First-principles data

As measured, PtSn (P63/mmc) has a band gap of 0 eV (B8_1, a metal, no gap). We ran RPBE on NiAs-type PtSn (compare: elements) and found that its bandgap computed using the RPBE functional is 0.00 eV.

We ran RPBE on BaSi [Cmcm, orthorhombic] (compare: elements) and found that its bandgap computed using the RPBE functional is 0.00 eV.

In experiments on ZrN (Fm-3m), the band gap is 0 eV (NaCl type, a metal, no gap). We ran RPBE on rocksalt ZrN (compare: structure) and found that its bandgap computed using the RPBE functional is 0.00 eV.

When Ba2Ga2O5 [Pbca] (compare: mixture) is calculated with RPBE, the bandgap computed using the RPBE functional is 3.12 eV.

We ran RPBE on LaAg2Bi2 [Cmcm, orthorhombic] (compare: mixture) and found that its bandgap computed using the RPBE functional is 0.00 eV.

When Ti5VC6 [C2/m] (compare: elements) is calculated with RPBE, the bandgap computed using the RPBE functional is 0.00 eV.

When TaV2C [Cmcm, orthorhombic] (compare: mixture) is calculated with RPBE, the bandgap computed using the RPBE functional is 0.00 eV.